First-principles data

Q: What does DFT (PBEsol) give for TaMnPb2Si2 (C2/m)?
A: The volume is 19 Å³ per atom.

Task: estimate the DFT (PBE) result for SiSn (F-43m) (+2% uniaxial strain along [111]) (remark: doubtful: the gap is so narrow that the bands may be inverted).
Answer: hole mass (harmonic mean over directions) 0.040 m_e

Task: estimate the DFT (r2SCAN) result for orthorhombic ordered Nb₀.₇₅Ta₀.₂₅Si₂ (C222).
Answer: density of states within about 0.4 eV of the Fermi level 0.285 states/eV per atom

Task: estimate the DFT (PBE) result for tetragonal MgRuSn₄ (I4/mcm) ((001)-plane biaxial strain: +1.2%).
Answer: energy relative to the unstrained cell 2.950 meV/atom and mean in-plane stress, positive in tension 1.818 GPa

Measurements on Cu (Fm-3m) find a shear modulus of 45 GPa (291 K), a Young's modulus of 117 GPa (hard temper), a C11 of 170 GPa (fcc, single crystal, listed beside 0 K calculations) and a C12 of 121.4 GPa (fcc).
Task: estimate the DFT (PBEsol) result for Cu (Fm-3m).
Answer: density of states within about 0.2 eV of the Fermi level 0.296 states/eV per atom, mean Fermi velocity 10.96 10⁵ m/s, shear modulus (Hill average) 58.55 GPa, Young's modulus (Hill average) 157.0 GPa, elastic constant C11 204.3 GPa and elastic constant C12 144.5 GPa

Q: What does PBE+U give for monoclinic KGdSiS₄ (P2₁/m)?
A: The largest spin moment on one atom is 6.870 μB.

Task: estimate the DFT (PBE) result for trigonal ordered SnS₁.₄Se₀.₆ (P3m1) (P3m1 ordering, 20% unlike pairs) (remark: doubtful: it includes the strain energy of another functional's geometry).
Answer: energy relative to the P3m1 order with 30% unlike pairs 0.313 meV/atom

Task: estimate the DFT (LDA) result for tetragonal InGaPAs (P4̄m2).
Answer: hole mass (harmonic mean over directions) 0.067 m_e

Q: What does HSE06@PBE give for CdZn2S3 (P3m1) (-0.8% biaxial strain in the (0001) plane)?
A: The calculated band gap is 2.5 eV.

Measurements on unstrained MgO (periclase, Fm-3m) find a density of 3.6 g/cm³ (specific gravity).
Task: estimate the DFT (PBEsol) result for tetragonal MgO (magnesium oxide) (P4₂/mnm) (-1% uniaxial deformation along [001]).
Answer: lattice constant a 5.529 Å, lattice constant c 3.242 Å, density 2.701 g/cm³, mean distance to the nearest neighbour 1.951 Å, shortest distance from Mg to its first shell of neighbours 1.951 Å and longest distance from Mg to its first shell of neighbours 1.997 Å

As measured, GaP0.5As0.5 (alloy, F-43m) has a smallest direct gap of 2.04 eV (polycrystal, 1e+17 carriers per cm³, 300 K, electroreflectance).
Q: What does DFT (PBE) give for CuPt-ordered GaP₀.₅As₀.₅ (R3m) (+3% uniaxial deformation along [0001])?
A: The calculated smallest direct gap is 0.459 eV.

Task: estimate the DFT (PBE) result for monoclinic In₄Sn (C2/m) (+1.5% (001) biaxial strain, out-of-plane dimension fixed).
Answer: density of states within about 0.2 eV of the Fermi level 0.477 states/eV per atom and mean in-plane stress, positive in tension 1.240 GPa

Task: estimate the DFT (PBE) result for YReOs2Si2 (Cmmm).
Answer: volume 17 Å³ per atom

Task: estimate the DFT (PBE) result for tetragonal InNaO (P4/mmm).
Answer: volume 18 Å³ per atom

Q: What does PBE+D3(BJ) give for trigonal InGa₇Se₇S (P3m1) (+2% uniaxial deformation along [112̄0], cell otherwise fixed)?
A: The electron effective mass is 0.10 electron masses.

Q: What does MACE-MPA-0 (machine-learned potential) give for trigonal NbCrCN (P3m1)?
A: The shear modulus (Hill average) is 107.2 GPa, the Young's modulus (Hill average) is 283.8 GPa, the elastic constant C11 is 406.9 GPa, the elastic constant C12 is 192.7 GPa, the elastic constant C13 is 193.2 GPa and the elastic constant C33 is 440.3 GPa.